Computed values

We ran HSE06 on LaCo$_{3}$Cu$_{2}$ (P6/mmm) and found that its theoretical bandgap is 0.00 eV.
We ran MACE-MPA-0 (machine-learned potential) on Hf$_{4}$AlC$_{2}$As (P$\bar{6}$m2) and found that its bulk elastic modulus is 147 GPa.
We ran r2SCAN on Ag$_{2}$CdSnS$_{4}$ (Pm) (+3% uniaxial strain along [100]) and found that its energy difference ΔE with respect to the unstrained lattice is 3.738 meV per atom and its uniaxial stress (+ tensile, − compressive) is 1.645 GPa.
We ran PET-OMat-S+D3(BJ) (machine-learned potential) on CdGa$_{4}$Bi$_{4}$Te (R3m) (+1.5% biaxial strain in the (11-20) plane) and found that its volume is 33.5 Å³ per atom.
We ran HSE06 on L10 titanium monoaluminide (-1% uniaxial strain along [001]) and found that its frequency of the lowest Γ-point optical mode (negative values denote imaginary frequencies) is 282.1 cm-1.
We ran rVV10 on V$_{4}$I$_{5}$Br$_{3}$ (Cm) (remark: not the ground state) and found that its bulk elastic modulus is 24 GPa.
When ZnSc$_{2}$HfO$_{6}$ (R$\bar{3}$) is calculated with DD-PBE0+SOC, the theoretical bandgap is 6.72 eV.
We ran EAM (force field) on CoPt4Ni (P4/mmm) (+2.25% uniaxial strain along [100]) and found that its frequency of the lowest Γ-point optical mode (negative values denote imaginary frequencies) is 58.31 cm-1.
We ran GFN1-xTB (tight binding) on 2H-niobium(IV) selenide (+4.5% biaxial strain in the (0001) plane, other dimensions held) (remark: without LO-TO splitting) and found that its highest-frequency Γ mode without LO–TO splitting is 230 cm-1.
We ran HISS on SrMgZnGa2 (I-4m2) (-0.75% biaxial strain in the (110) plane) and found that its frequency of the lowest Γ-point optical mode (negative values denote imaginary frequencies) is 96.48 cm-1.
We ran HSE06 on Ag2In3Al3 (R32) (remark: doubtful: it relaxed to a cell whose proportions differ from the given one's by over 8%) and found that its DOS within ~0.2 eV of E$_{F}$ is 0.391 states/eV per atom.
When RbAuF6 (R-3) is calculated with r2SCAN+D3(BJ)-ATM (remark: doubtful), the CBM effective mass is 4.95 mₑ.
We ran LDA on RbMgBiBr$_{6}$ (P312) (remark: doubtful: it relaxed to a cell whose proportions differ from the given one's by over 8%) and found that its harmonic mean of the directional hole effective masses is 2.520 mₑ, its G$_{VRH}$ is 5.42 GPa, its polycrystalline Young's modulus (Hill) is 14.58 GPa, its C$_{11}$ is 34.49 GPa and its C$_{12}$ is 21.52 GPa.
When SnSi3 (P-3m1) (at 3 GPa) is calculated with TASK, the theoretical bandgap is 0.35 eV.
When PdCo$_{8}$ (I4/mmm) is calculated with EAM (force field), the C$_{44}$ is 91.63 GPa, the Poisson's ratio (Voigt–Reuss–Hill average) is 0.353, the polycrystalline P-wave velocity is 5.224 km s⁻¹, the S-wave velocity of the polycrystalline material is 2.491 km s⁻¹ and the Debye temperature Θ$_{D}$ from the average sound velocity is 367.7 K.
When AgSeF$_{6}$ (Fm$\bar{3}$m) is calculated with PET-MAD-S 1.6 (machine-learned potential), the G$_{VRH}$ is 5.80 GPa, the polycrystalline Young's modulus (Hill) is 16.68 GPa, the C$_{11}$ is 79.11 GPa, the C$_{12}$ is 27.06 GPa, the C$_{44}$ is 0.53 GPa and the Poisson's ratio (Voigt–Reuss–Hill average) is 0.437.
When half-Heusler ErPdBi is calculated with HSE06, the frequency of the lowest Γ-point optical mode (negative values denote imaginary frequencies) is 119.0 cm-1.
We ran M08-SO on Ac$_{2}$NTeI (C2/m) and found that its theoretical bandgap is 2.90 eV.
We ran MACE-MPA-0 (machine-learned potential) on AlHf$_{2}$Ti (P4/mmm) and found that its G$_{VRH}$ is 47.37 GPa, its polycrystalline Young's modulus (Hill) is 125.6 GPa, its C$_{11}$ is 189.7 GPa, its C$_{12}$ is 52.27 GPa, its C$_{13}$ is 109.0 GPa and its C$_{33}$ is 165.9 GPa.
When Ir5In (P-62m) (on the lattice of Pt5In) is calculated with LDA (VWN), the DOS within ~0.2 eV of E$_{F}$ is 0.968 states/eV per atom.
We ran r2SCAN+SOC on double perovskite NaLa$_{2}$TaO$_{6}$ (+1% uniaxial strain along [100]) and found that its theoretical bandgap is 4.52 eV.
When CdHg$_{4}$Se$_{4}$Te (I$\bar{4}$m2) is calculated with Stillinger-Weber (force field), the bulk elastic modulus is 49 GPa.
We ran PET-OMAD-S (machine-learned potential) on Rh$_{3}$Ag$_{2}$Sb (P$\bar{3}$m1) (+2.4% biaxial strain in the (0001) plane) and found that its volume is 16.0 Å³ per atom.
When Ta$_{3}$W$_{2}$Ni (P4/mmm) is calculated with PBEsol, the C$_{33}$ is 364.2 GPa, the C$_{44}$ is 63.01 GPa, the Poisson's ratio (Voigt–Reuss–Hill average) is 0.365, the polycrystalline P-wave velocity is 4.480 km s⁻¹, the S-wave velocity of the polycrystalline material is 2.065 km s⁻¹ and the Debye temperature Θ$_{D}$ from the average sound velocity is 276.1 K.
We ran PBEsol on LaMoN$_{3}$ (Pmc2$_{1}$) (remark: doubtful: it relaxed to a cell whose proportions differ from the given one's by over 8%) and found that its ⟨ε$_{∞}$⟩ is 14.95 and its n$_{∞}$ (orientational average) is 3.866.
We ran MS-B86bl on CdHfN$_{2}$ (I$\bar{4}$2d) and found that its heat of formation is -0.64 eV per atom.
When Cd$_{2}$AsI (I$\bar{4}$2d) is calculated with LDA (remark: doubtful), the harmonic mean of the directional hole effective masses is 0.153 mₑ.
When Li$_{2}$BaSrSb$_{2}$ (P$\bar{3}$m1) is calculated with AM05, the heat of formation is -0.93 eV per atom.
When Ga$_{2}$AlP$_{2}$Sb (I$\bar{4}$m2) is calculated with PBEsol, the volume is 22.8 Å³ per atom.
When SnGe4Se4Te (R3m) is calculated with r2SCAN+rVV10, the frequency of the lowest Γ-point optical mode (negative values denote imaginary frequencies) is 37.52 cm-1.
When MgHg$_{3}$SeTe$_{3}$ (R3m) (-1.6% biaxial strain in the (0001) plane) is calculated with HISS, the theoretical bandgap is 0.47 eV.
When Cs$_{2}$AcLaSeS$_{3}$ (Pm) is calculated with r2SCAN (remark: doubtful), the CBM effective mass is 0.57 mₑ.